{"formula": "monoclinic KCsNH5", "sg": "Cm", "xc": "PBEsol", "remark": "doubtful", "mean electron mass [m_e]": 0.96}
{"formula": "monoclinic Ge2H12Al2N2", "sg": "P2_1/c", "xc": "rVV10", "mean electron mass [m_e]": 0.93}
{"formula": "monoclinic Zn2SrBa3O6", "sg": "C2", "xc": "PBEsol", "remark": "doubtful", "mean electron mass [m_e]": 0.60}
{"formula": "rhombohedral Ge2Bi2S2Te3", "sg": "R3m", "case": "under biaxial strain of -0.8% in the (0001) plane", "xc": "r²SCAN+rVV10", "mean electron mass [m_e]": 0.25}
{"formula": "La2WO6", "sg": "Pmn21", "case": "-0.75% biaxial strain in the (001) plane", "xc": "rev-vdW-DF2", "mean electron mass [m_e]": 1.41}
{"formula": "trigonal Zn5MgS4Se2", "sg": "P3m1", "case": "pressure: 4 GPa", "xc": "BLYP", "mean electron mass [m_e]": 0.17}
{"formula": "tetragonal Cs2TeO4", "sg": "I4/mmm", "xc": "LMBJ", "mean electron mass [m_e]": 0.90}
{"formula": "hexagonal BP", "sg": "P6_3/mmc", "case": "under biaxial strain of +0.75% in the (0001) plane", "experiment": "unstrained BP (zincblende, F-43m): electron mass = 0.67 m_e (300 K)", "xc": "HSE06", "mean electron mass [m_e]": 0.43}
{"formula": "orthorhombic SiS2", "sg": "C222_1", "xc": "HISS", "mean electron mass [m_e]": 0.77}
{"formula": "rhombohedral Al3In2AsP4", "sg": "R3m", "case": "ε_biax = +1.6% in the (0001) plane, all other strains zero", "xc": "HSE06", "mean electron mass [m_e]": 0.35}
{"formula": "tetragonal CdRb2GeSe4", "sg": "I-4", "case": "[100], [001] shear strain component = +4.5%", "xc": "r2SCAN", "mean electron mass [m_e]": 0.33}
{"formula": "rhombohedral TaLaBa2O6", "sg": "R-3", "case": "uniaxial strain ∥ [1-100]: -0.75%", "xc": "BEEF-vdW", "remark": "doubtful", "mean electron mass [m_e]": 0.87}
{"formula": "TlMgSbBr6", "sg": "P312", "case": "at 1 GPa", "xc": "r2SCAN", "mean electron mass [m_e]": 1.02}
{"formula": "monoclinic Zn3LiKO4", "sg": "Cm", "case": "under biaxial strain of +1% in the (001) plane", "xc": "SG4", "mean electron mass [m_e]": 0.28}
{"formula": "cubic RhRb3H6", "sg": "Fm-3m", "case": "pressure: 6 GPa", "xc": "LMBJ", "mean electron mass [m_e]": 0.71}
{"formula": "orthorhombic BiSr2CsO5", "sg": "Immm", "xc": "r2SCAN", "mean electron mass [m_e]": 0.57}
{"formula": "tetragonal TiZrSr2O6", "sg": "P4/mmm", "xc": "revTPSS", "remark": "doubtful", "mean electron mass [m_e]": 0.68}
{"formula": "triclinic C7H6N4O", "sg": "P-1", "xc": "rVV10", "remark": "doubtful: the cell isn't fully relaxed", "mean electron mass [m_e]": 5.53}
{"formula": "tetragonal ZrCa2O2Se2", "sg": "I4/mmm", "xc": "mBJ", "mean electron mass [m_e]": 0.80}
{"formula": "BaAl2In2O7", "sg": "P63/m", "case": "at 4.5 GPa", "xc": "r²SCAN+rVV10", "mean electron mass [m_e]": 0.38}
{"formula": "tetragonal PbRb2F2I4", "sg": "I4/mmm", "case": "at the lattice parameters of Cs2PbF2I4", "xc": "HSE06", "mean electron mass [m_e]": 0.49}
{"formula": "Ba2InGaO5", "sg": "Cm", "xc": "r2SCAN", "mean electron mass [m_e]": 0.35}
{"formula": "rhombohedral LuLiS2", "sg": "R-3m", "case": "under biaxial strain of -4.5% in the (0001) plane", "xc": "r2SCAN", "mean electron mass [m_e]": 0.41}
{"formula": "beta-KrF2", "sg": "P42/mnm", "xc": "rev-vdW-DF2", "remark": "doubtful", "mean electron mass [m_e]": 1.16}
{"formula": "hexagonal SbCl5", "sg": "P6_3/mmc", "xc": "r²SCAN+D3(BJ)", "mean electron mass [m_e]": 0.45}
{"formula": "monoclinic GeTiO4", "sg": "C2", "case": "at the lattice parameters of GeSiO4", "xc": "r2SCAN", "mean electron mass [m_e]": 1.79}
{"formula": "monoclinic C6H12", "sg": "P2_1/c", "case": "pressure: 2 GPa", "xc": "non-SCC DFTB+LJ (tight binding)", "remark": "doubtful", "mean electron mass [m_e]": 7.12}
{"formula": "monoclinic Ta2BaO6", "sg": "C2/m", "xc": "r2SCAN", "mean electron mass [m_e]": 1.11}
{"formula": "rhombohedral Sr2NaKCl6", "sg": "R3", "case": "under biaxial strain of -1.6% in the (10-10) plane", "xc": "OFR2", "mean electron mass [m_e]": 0.45}
{"formula": "tetragonal CaRbCl3", "sg": "P4/mbm", "xc": "r2SCAN", "mean electron mass [m_e]": 0.43}
{"formula": "tetragonal Al4InAs4Sb", "sg": "I-4m2", "case": "at the lattice parameters of GaAl4As4Sb", "xc": "SCAN", "mean electron mass [m_e]": 0.17}
{"formula": "monoclinic P4S9", "sg": "P2_1/c", "case": "uniaxial strain ∥ [100]: +2%", "xc": "r²SCAN+D3(BJ)", "remark": "doubtful: two programs disagree under rVV10", "mean electron mass [m_e]": 1.72}